Computed values

## interstitial O at the asymmetric 86° grain boundary (8 -9 1 5)/(4 -3 -1 -15) in hcp Ru, site ranked 89 of 143 from the most stable by a learned potential, 0.97 solute atoms per nm²
PBEsol results
remark: not checked against measurements; may depend on the cell's size
segregation energy, E_seg = E(segregated) − E(most stable site in bulk Ru): -0.81 eV